Calculated properties

rhombohedral Y2AsTe in R-3m / r²SCAN, for the best-conducting or the mean polarisation (remark: above a zero of ε1 at 1.54 eV that is too damped to count) / energy of the lowest plasmon for the best-conducting or the mean polarisation 16.08 eV
orthorhombic POBr3 in Pnma / HSE06+D3 / calculated band gap 4.5 eV
ilmenite-type TiZnO3 in R-3, temperature: 300 / DFT (PBEsol) / lattice thermal conductivity along c at 300 K by the Boltzmann equation in PBEsol 4.86 W/(m K)
orthorhombic CrV5(131) in Cmmm / r²SCAN+rVV10 / work function 4.8 eV